formula & system & method & result \\
\hline
[Ni(NH3)4(H2O)2]2+ (solvent: water) & octahedral, S = 1 & ωB97M-V/SMD//B3LYP-D4 with no outer waters & Ni partial atomic charge (IAO) 1.33 e; avg. IAO charge per bound NH3 0.13 e; average intrinsic atomic orbital (IAO) charge per coordinated water molecule 0.08 e; net atomic charge of the most positive H from IAO population analysis 0.427 e; Ni atomic spin density 1.73 \\
aqueous species NiF(H2O)5⁺ & octahedral, S = 1 & ωB97M-V/SMD//B3LYP-D4 with no outer waters & Ni partial atomic charge (IAO) 1.42 e; IAO atomic charge of the fluorine ligand -0.85 e; average intrinsic atomic orbital (IAO) charge per coordinated water molecule 0.09 e; net atomic charge of the most positive H from IAO population analysis 0.434 e; Ni atomic spin density 1.79 \\
aqueous species Ni(C2H7O7P2)(H2O)5⁺ & octahedral, triplet, ligand bound by 1 phosphoryl O, protonated at alcohol O and phosphoryl O ×3; ligand, in any protonation state: 1-hydroxyethane-1,1-diphosphonate & ωB97M-V/SMD//B3LYP-D4 with no outer waters & Ni partial atomic charge (IAO) 1.40 e; intrinsic atomic orbital charge on the 1-hydroxyethane-1,1-diphosphonate ligand -0.79 e; average intrinsic atomic orbital (IAO) charge per coordinated water molecule 0.08 e; net atomic charge of the most positive H from IAO population analysis 0.445 e; Ni atomic spin density 1.78 \\
aqueous species Ni(CH3O3S)(H2O)5⁺ & octahedral, triplet, ligand bound by 1 sulfuryl O; ligand, in any protonation state: methanesulfonate & ωB97M-V/SMD//B3LYP-D4 with no outer waters & Ni partial atomic charge (IAO) 1.40 e; intrinsic atomic orbital charge on the methanesulfonate ligand -0.77 e; average intrinsic atomic orbital (IAO) charge per coordinated water molecule 0.07 e; net atomic charge of the most positive H from IAO population analysis 0.436 e; Ni atomic spin density 1.78 \\
[Ni(C3H4N2)(H2O)5]2+ (solvent: water) & octahedral, triplet, ligand bound by 1 ring N, protonated at ring N; ligand, in any protonation state: pyrazole & ωB97M-V/SMD//B3LYP-D4 with no outer waters & Ni partial atomic charge (IAO) 1.39 e; intrinsic atomic orbital charge on the pyrazole ligand 0.12 e; average intrinsic atomic orbital (IAO) charge per coordinated water molecule 0.10 e; net atomic charge of the most positive H from IAO population analysis 0.437 e; Ni atomic spin density 1.77 \\
[Ni(H2O)6]2+ (solvent: water) & octahedral, S = 1 & ωB97M-V/SMD//B3LYP-D4 with no outer waters & Ni partial atomic charge (IAO) 1.42 e; average intrinsic atomic orbital (IAO) charge per coordinated water molecule 0.10 e; net atomic charge of the most positive H from IAO population analysis 0.436 e; Ni atomic spin density 1.78 \\
monoanion [Ni(C4H3O6)(H2O)3]⁻ in water solution & octahedral, triplet, ligand bound by 1 alcohol O and 2 carboxyl O, protonated at alcohol O; ligand, in any protonation state: L-tartrate & ωB97M-V/SMD//B3LYP-D4 with no outer waters & Ni partial atomic charge (IAO) 1.36 e; intrinsic atomic orbital charge on the L-tartrate ligand -2.59 e; average intrinsic atomic orbital (IAO) charge per coordinated water molecule 0.08 e; net atomic charge of the most positive H from IAO population analysis 0.429 e; Ni atomic spin density 1.75 \\
aqueous species Ni(C2H4N4)(OH)(H2O)4⁺ & octahedral, triplet, ligand bound by 1 ring N, protonated at ring N; ligand, in any protonation state: 3-amino-1,2,4-triazole & ωB97M-V/SMD//B3LYP-D4 with no outer waters & Ni partial atomic charge (IAO) 1.37 e; intrinsic atomic orbital charge on the 3-amino-1,2,4-triazole ligand 0.04 e; average intrinsic atomic orbital (IAO) charge per coordinated water molecule 0.08 e; partial charge on the hydroxide ligand from intrinsic atomic orbital analysis -0.73 e; net atomic charge of the most positive H from IAO population analysis 0.430 e; Ni atomic spin density 1.76 \\